First-principles data

amorphous SiO2 surface model (OH coverage = 4.1 nm⁻²), band of the symmetric Si-Cl stretch of Cl bonded to Si (one mode per cell) at the reacting site after the step O-H* + SiHCl3 → O-SiHCl2* + HCl, 1.5 nm² cell by PBEsol (remark: such values missed their lab check in r2SCAN+rVV10; one small patch, and a learned potential made the glass; the product may have lower forms; less sure, as it couples to atoms that were held) → harm. freq. 491 cm^-1
β-Si3N4(0001) with 6.0 OH and 6.0 NH per nm², band of the Si-O stretch of OH bonded to Si (mixed with the antisymmetric Si-N stretch of NH bonded to two Si; one mode per cell) at the reacting site after the step O-H* + HfCl4 → O-HfCl3* + HCl, 1.5 nm² cell by PBEsol (remark: such values missed their lab check in r2SCAN+rVV10; the product may have lower forms) → harm. freq. 878 cm^-1